DFT results

We ran LDA on CaGe2IrMn in I-4m2 and found that its orbital moment of the most magnetic element is 0.086 μB, its Poisson's ratio (Hill average) is 0.294, its longitudinal speed of sound in a polycrystal is 4.880 km/s, its transverse speed of sound in a polycrystal is 2.638 km/s and its elastic Debye temperature is 342.9 K. When Co2Ga3Mn in P4/mmm is calculated with PBEsol, the orbital moment of the most magnetic element is 0.027 μB, the Poisson's ratio (Hill average) is 0.304, the longitudinal speed of sound in a polycrystal is 5.617 km/s, the transverse speed of sound in a polycrystal is 2.982 km/s and the elastic Debye temperature is 434.7 K.